{"compound": "clean amorphous Al2O3", "system": "Al atom (bonded to 3 Cl, and to 2 O of the surface) of intact adsorbed AlCl3, adsorption density 0.90 nm⁻²", "method": "r²SCAN ΔSCF on r²SCAN+rVV10 geometries", "remark": "its lab check passed, but had no case like this; one small patch, and a learned potential made the glass; partly dissociated, with a bond stretched by over 18%; a bond of the surface opens", "binding energy offset of the aluminum 2p3/2 photoemission peak from the substrate's own peak [eV]": 1.16, "Al 2p3/2 core-level shift excluding final-state screening, relative to the same line of the substrate [eV]": 1.16, "final-state component of the Al 2p3/2 CLS (referenced to the substrate line) [eV]": 0.00}
{"compound": "clean AlN(10-10) surface", "system": "surface Al atom (bonded to 3 N, and to C of the adsorbate; level with the adsorbate-free surface's top heavy atom) beside intact adsorbed GaEt3, adsorption density 1.08 nm⁻²", "method": "HSE06 ΔSCF on r²SCAN+rVV10 geometries", "remark": "its lab check passed, but had no case like this; at best metastable, as a reacted form is lower", "binding energy offset of the aluminum 2p3/2 photoemission peak from the substrate's own peak [eV]": 0.61}